First-principles data

[r2SCAN+rVV10] fluorinated rutile SnO2(110), with 4.7 terminal F and 4.7 bridging F per nm², etch step *SnF2 + HCl(g) → *SnF2-Cl + H (on 1 O) (HCl splitting its H-Cl bond), at a site with one Sn that starts bonded to O at 2.02, O at 2.02, O at 2.03, O at 2.03, F at 2.08 and F at 2.08 Å, 1.29 nm² cell (remark: sensitive to the slab's thickness): Sn–Cl distance of the newly created bond at the product geometry = 2.45 Å